First-principles data

| Crystal | Space group | Case | Functional | Result |
|---|---|---|---|---|
| Ni2PAs | C2/m | +0.8% biaxial strain in the (100) plane | SevenNet-l3i5 (machine-learned potential) | energy relative to the unstrained structure 1.143 meV/atom; average in-plane stress (σ<sub>xx</sub> + σ<sub>yy</sub>)/2 (tensile > 0) 1.707 GPa |
| ScGaAl<sub>2</sub>N<sub>4</sub> | P3m1, No. 156 | under biaxial strain of -1.5% in the (0001) plane, other dimensions fixed | PET-OMat-S (machine-learned potential) | energy relative to the unstrained structure 6.921 meV/atom; average in-plane stress (σ<sub>xx</sub> + σ<sub>yy</sub>)/2 (tensile > 0) -6.428 GPa |
| RhSb3 | Im-3 | -1.2% biaxial strain in the (001) plane | revTPSS | energy relative to the unstrained structure 4.894 meV/atom; average in-plane stress (σ<sub>xx</sub> + σ<sub>yy</sub>)/2 (tensile > 0) -2.696 GPa |
| NaY2ScS4 | C2/m | +3% uniaxial strain along [010] | PET-MAD-S 1.6 (machine-learned potential) | energy relative to the unstrained structure 4.766 meV/atom; σ (uniaxial, tension positive) 2.427 GPa |
| HfZrSe4 | - | sheet, +1% biaxial strain in its plane | PET-OMAD-S (machine-learned potential) | energy relative to the unstrained structure 1.691 meV/atom; mean in-plane 2D stress (positive = tensile) 0.670 N/m |
| SiO2 | Cc | +1.2% shear strain between [100] and [010] | PBEsol | energy relative to the unstrained structure 0.112 meV/atom; σ<sub>shear</sub> 0.194 GPa |
| CV2 | P-3m1 | +2.25% biaxial strain in the (0001) plane, other dimensions held | MACE-MPA-0 (machine-learned potential) | energy relative to the unstrained structure 17.63 meV/atom; average in-plane stress (σ<sub>xx</sub> + σ<sub>yy</sub>)/2 (tensile > 0) 10.90 GPa |
| alpha-Ga<sub>2</sub>O<sub>3</sub> | - | under biaxial strain of +2% in the (0001) plane, other dimensions fixed | GFN1-xTB (tight binding) | energy relative to the unstrained structure 8.863 meV/atom; average in-plane stress (σ<sub>xx</sub> + σ<sub>yy</sub>)/2 (tensile > 0) 6.498 GPa |